DFT results

[PBE] GaAl₃O₆ in R3̄, R3̄ ordered phase, 12% dissimilar pairs: enthalpy of formation = -2.71 eV per atom
[PBEsol] CdB₄Sn in Pmmm: enthalpy of formation = 0.53 eV per atom
[PBEsol] Ba₂BiTaO₆ in I4/m: enthalpy of formation = -2.74 eV per atom
[rSCAN] Ga₃AlO₆ in R3 (remark: doubtful: it includes the strain energy of another functional's geometry): enthalpy of formation = -2.38 eV per atom